First-principles data

At the r2SCAN on r2SCAN+rVV10 geometries level, a surface Zn atom (bonded to H and 3 O; 1.0 Å below the adsorbate-free surface's top heavy atom) beside reacted SiHMe3 (split into C3H9Si (on O) and H (on Zn)) on hydroxylated wurtzite ZnO(0001) surface with 5.6 OH per nm² in bridge sites (coverage = 0.92/nm2) (remark: the slab has an unscreened polarization field; other products may be lower) shows a Bader charge on Zn in the ground state of 1.03 e and a Zn Bader charge (core-hole state, incl. hole charge) of 1.63 e.